Simulation summary

1. corundum (Al<sub>2</sub>O<sub>3</sub>), Rh<sub>i</sub>, charge 0, spin 1/2, about C1 symmetry, nucleus: Al with 5 O at 1.80 to 1.98 Å, 2.42 Å from the atom with the most spin: hybrid DFT (HSE06) (remark: the isotropic part lacks core polarization) aluminum-27 A-tensor principal value closest to zero -19.4 MHz, intermediate-magnitude principal value of the ²⁷Al hyperfine tensor -20.5 MHz, principal ²⁷Al hyperfine coupling of largest magnitude -21.5 MHz
2. w-AlN, Na<sub>Al</sub>, charge +1, spin 3/2, about C3v symmetry, nucleus: Al with 4 N at 1.87 to 1.91 Å, 1.91 Å from the atom with the most spin, mean of 3 alike: hybrid DFT (HSE06) (remark: the isotropic part lacks core polarization) aluminum-27 A-tensor principal value closest to zero -7.06 MHz, intermediate-magnitude principal value of the ²⁷Al hyperfine tensor -8.24 MHz, principal ²⁷Al hyperfine coupling of largest magnitude -8.29 MHz